Calculated properties

At the r2SCAN level, Pca2₁ ZrO2 with 6.25% Sc on cation sites, compensated by vacancies on 1.56% of O sites (in-plane lattice fixed to the polar phase's (001) plane at 0% biaxial strain, most stable orientation of this phase, one Zr30Sc2O63 special quasirandom structure) (remark: not checked against measurements) shows a pseudocubic short-axis length of 5.071 Å, an intermediate pseudocubic lattice parameter of 5.107 Å and a longest cell edge in the pseudocubic setting of 5.276 Å.

At the LDA level, tetragonal (P42/nmc) HfO2 with Er on 6.25% of the cation sites and compensating vacancies on 1.56% of the O sites (clamped to the polar phase's (111) plane at 0% biaxial strain, in its own lowest orientation, one quasi-random Hf30Er2O63 cell) (remark: not checked against measurements; the tetragonal cell is distorted, and is tetragonal only on average) shows a pseudocubic short-axis length of 5.034 Å, an intermediate pseudocubic lattice parameter of 5.043 Å and a longest cell edge in the pseudocubic setting of 5.098 Å.

At the LDA level, P42/nmc-phase HfO2 whose cation sites are 3.12% Mg and whose O sites are 1.56% vacant, the vacancies compensating the dopant (in-plane lattice fixed to the polar phase's (001) plane at -3% biaxial strain, most stable orientation of this phase, one Hf31MgO63 special quasirandom structure) (remark: not checked against measurements; the tetragonal cell is distorted, and is tetragonal only on average) shows a pseudocubic short-axis length of 4.826 Å, an intermediate pseudocubic lattice parameter of 5.019 Å and a longest cell edge in the pseudocubic setting of 5.172 Å.

At the PBEsol level, tetragonal (P42/nmc) HfO2 with Gd on 12.5% of the cation sites, Ce on 6.25% of the cation sites and compensating vacancies on 3.12% of the O sites (stress-free, one quasi-random Hf26Gd4Ce2O62 cell) (remark: not checked against measurements; the tetragonal cell is distorted, and is tetragonal only on average) shows a pseudocubic short-axis length of 5.117 Å, an intermediate pseudocubic lattice parameter of 5.123 Å and a longest cell edge in the pseudocubic setting of 5.201 Å.

According to HSE06, Ce-doped monoclinic HfO2 (P21/c, 12.5% of cation sites) with the dopants successively filling adjacent cation planes perpendicular to the a axis of the polar phase (Hf28Ce4O64 periodic cell, no epitaxial constraint, relaxed lattice) (remark: not checked against measurements) has a pseudocubic short-axis length of 5.183 Å, an intermediate pseudocubic lattice parameter of 5.209 Å and a longest cell edge in the pseudocubic setting of 5.351 Å.

According to r2SCAN+rVV10, dual cation-doped m-HfO2 (P21/c) with Gd on 12.5% and Ge on 6.25% of cation sites and charge-compensating vacancies on 3.12% of O sites (0 GPa, Hf26Gd4Ge2O62 quasirandom supercell, single configuration) (remark: not checked against measurements; a more distorted form of the stress-free monoclinic phase is lower) has a pseudocubic short-axis length of 5.125 Å, an intermediate pseudocubic lattice parameter of 5.167 Å and a longest cell edge in the pseudocubic setting of 5.346 Å.

At the LDA level, monoclinic ZrO2, space group P21/c, with Gd on 3.12% and Ta on 3.12% of cation sites (0 GPa, Zr30GdTaO64 quasirandom supercell, single configuration) (remark: not checked against measurements) shows a pseudocubic short-axis length of 5.090 Å, an intermediate pseudocubic lattice parameter of 5.188 Å and a longest cell edge in the pseudocubic setting of 5.239 Å.

According to r2SCAN+rVV10, Hf0.5Zr0.5O2 in the orthorhombic Pbcn structure with 12.5% Ti substitution on the cation sublattice (0 GPa, Hf14Zr14Ti4O64 quasirandom supercell, single configuration) (remark: not checked against measurements) has a pseudocubic short-axis length of 4.914 Å, an intermediate pseudocubic lattice parameter of 5.155 Å and a longest cell edge in the pseudocubic setting of 5.634 Å.